tetragonal SrTiO3 (I4/mcm), Hg on Ti's site, charge -2, atom: Ti with 6 O at 1.80 to 2.03 Å, 3.9 Å from the defect / HSE06 ΔSCF on r2SCAN geometries (remark: such values missed their lab check, which had only other elements) / Ti 2p core-level shift (CLS) referenced to the ideal bulk crystal -0.39 eV
monoclinic HfO2(010) between TiN(001) electrodes with 7.5 more O per nm², Ti atom (bonded to 6 N at 1.96 to 2.34 Å; bonded to the added N; 0.3 Å into the electrode from the electrode's outer plane) at N on O's site (1.5 Å into the monoclinic HfO2(010) from the electrode's outer plane) in a stack / r2SCAN ΔSCF (remark: atoms' shifts narrowly missed their lab check; one small model of the interface; includes a wider rearrangement of the stack) / XPS binding-energy shift of Ti 2p from the same atom's defect-free value -0.63 eV